| Formula | Space group | System | Theory | Remark | Result |
|---|---|---|---|---|---|
| elemental rhodium | - | (111) film, around 9 angstroms thick, outermost rhodium swapped out for platinum | WC | - | electronic density of states near the Fermi level (within about 0.2 eV) 1.596 states/eV per atom |
| ordered Sc<sub>0.6</sub>Al<sub>0.4</sub>N (010) surface | Immm | 8.9 Å thick | GGA-PBEsol | - | electron affinity 3.32 eV |
| hcp zinc metal (10-11) surface | - | 8.3 Å thick | GGA-PBE | - | average nearest-neighbor distance 2.622 Å; slab thickness d between the centres of the outermost atoms 7.027 Å; shortest interatomic contact 2.620 Å |
| ordered W<sub>0.5</sub>Mo<sub>0.5</sub>O<sub>3</sub> | Pm | sheet, layer number N = 1 | rev-vdW-DF2 | - | cleavage energy 0.30 J m-2 |
| skutterudite EuRu<sub>4</sub>P<sub>12</sub> | - | rhodium atom occupying a ruthenium lattice site (RhRu), 1 of 8 replaced | LDA | doubtful | electronic density of states near the Fermi level (within about 0.4 eV) 0.310 states/eV per atom; spin polarization near E<sub>F</sub> 58.20 % |
| TiAl | Pmmm | Zn substituting for Ti (next to 5 Al and 7 Ti), 16.7% Zn | GGA-PBE | - | electronic density of states near the Fermi level (within about 0.4 eV) 0.825 states/eV per atom |
| tantalum monoarsenide (100) surface | I4<sub>1</sub>md | 3.4 Å thick | HSEsol | - | electron affinity 4.75 eV |
| SnGeSi<sub>4</sub> | Cm | phosphorus atom occupying a silicon lattice site (PSi) (site 3 of 8), 1 of 24 replaced | GGA-PBE | - | electronic density of states near the Fermi level (within about 0.4 eV) 0.111 states/eV per atom |
| Sb2Se2Te | R-3m | neutral Sb vacancy, 35-atom cell | PBE+D3(BJ) | - | calculated widest band gap in the vicinity of the Fermi level 0.413 eV; calculated highest occupied to lowest unoccupied eigenvalue gap 0.000 eV |
| MnB2 | P6/mmm | neutral H interstitial, 24-atom cell, B-rich | GGA-PBE | doubtful: it includes the strain energy of another functional's geometry | E<sub>form</sub> 2.29 eV |
| TiGe<sub>2</sub>O<sub>6</sub> | C2 | - | GGA-PBE | - | average volume per atom 16.1 Å3/atom |
| PdAg<sub>2</sub> (100) surface | C2/m | 8.5 Å thick | GGA-PBEsol | - | calculated band-gap energy 0.00 eV |
| ordered SnGe<sub>0.5</sub>Si<sub>1.5</sub>N<sub>4</sub> | Pm | - | PET-MAD-S 1.6+D3(BJ) (machine-learned potential) | - | average volume per atom 12.3 Å3/atom |
| NaCl-type SmO | - | - | LDA | doubtful | electronic density of states near the Fermi level (within about 0.4 eV) 1.809 states/eV per atom; spin polarization near E<sub>F</sub> 94.56 % |
| PdPt<sub>3</sub>SiGe<sub>3</sub> | I4mm | - | LDA | doubtful: it includes the strain energy of another functional's geometry | ΔH<sub>f</sub> -0.47 eV per atom |
| BeAlB | - | (110) film, around 9 angstroms thick, outermost aluminum swapped out for magnesium | GGA-PBEsol | - | average nearest-neighbor distance 2.092 Å; thickness t measured between outermost atomic centres 7.756 Å; nearest-neighbour separation between a substitutional atom and the host film 2.328 Å |
| beta-Si3N4 | P63/m | neutral N interstitial, 28-atom cell | PBE+D3(BJ) | - | total spin moment per cell 1 Bohr magnetons; largest on-site spin moment 0.291 Bohr magnetons |
| GST-124 | R3m | - | rev-vdW-DF2 | - | average volume per atom 31.2 Å3/atom |
| ordered SrTi<sub>0.5</sub>Zr<sub>0.5</sub>O<sub>3</sub> | P4/mcc | - | MACE-MPA-0 (machine-learned potential) | - | average volume per atom 13.3 Å3/atom |
| C2Si3 | Cm | - | GGA-PBEsol | - | average volume per atom 11.7 Å3/atom |
| hexagonal CoNiP | P-62m | - | PET-OMat-S (machine-learned potential) | - | average volume per atom 10.8 Å3/atom |
| Sn<sub>2</sub>GeSeTe<sub>2</sub> (11-20) surface | P3m1 | 8.5 Å thick | GGA-PBEsol | - | ionization potential 4.60 eV |
| ordered Ga<sub>0.5</sub>Al<sub>0.5</sub>Sb (010) surface | Pmc2<sub>1</sub> | 15.0 Å thick | GGA-PBEsol | - | surface energy per unit area 0.55 J m-2 |
| Au<sub>2</sub>CuSn<sub>3</sub> | R-3c | - | PET-OMAD-S (machine-learned potential) | - | K<sub>0</sub> 85 GPa |
| Se2SiO6 | P21/c | - | LDA | - | softest optical mode frequency at q = 0 (negative if unstable) 85.19 1/cm |
| GaBPAs | R3m | neutral boron-on-phosphorus antisite (BP), 28-atom cell, chemical potentials of the pure elements | r²SCAN | doubtful: it includes the strain energy of another functional's geometry | E<sub>form</sub> 2.24 eV |
| RuIrCo3 | Cm | - | PET-OMat-S (machine-learned potential) | - | ΔH<sub>f</sub> 0.09 eV per atom |
| Bi<sub>2</sub>Se (10-10) surface | P-3m1 | 10.8 Å thick | PET-MAD-S 1.6 (machine-learned potential) | - | surface energy per unit area 0.44 J m-2 |
| vanadium monophosphide | - | (10-10) film, around 8 angstroms thick, outermost phosphorus swapped out for sulfur | GGA-PBEsol | - | work function φ 4.39 eV |
| ordered W<sub>0.5</sub>Mo<sub>0.5</sub>Si<sub>2</sub> (100) surface | Cmmm | 9.0 Å thick | r²SCAN | - | electronic density of states near the Fermi level (within about 0.2 eV) 0.421 states/eV per atom |
| WMo2ReS8 | Pm, monoclinic | nanosheet, layer number N = 1 | PET-MAD-S 1.6 (machine-learned potential) | doubtful: it includes the strain energy of another functional's geometry | ΔH<sub>f</sub> -0.82 eV per atom |
| CuIn<sub>5</sub>Se<sub>8</sub> | F-43m | neutral copper-on-indium antisite (CuIn) (4-fold site), 28-atom cell, chemical potentials of the pure elements | r²SCAN | - | E<sub>form</sub> 2.06 eV |